Simulation summary

At the SCAN+rVV10 level, Ba₂GdSbO₆ double perovskite shows a magnetic moment per atom of 0.70 Bohr magnetons per atom. At the DFT (r2SCAN) level, Co₄Ga₃Pb (P4/mmm) shows a magnetic moment per atom of 0.31 Bohr magnetons per atom. According to DFT (r2SCAN), LaCoSiP (P4/nmm) (at the lattice parameters of LaIrSiP) has a magnetic moment per atom of 0.13 Bohr magnetons per atom. According to DFT-PBEsol, ScMnSi (Pnma) has a magnetic moment per atom of 0.00 Bohr magnetons per atom.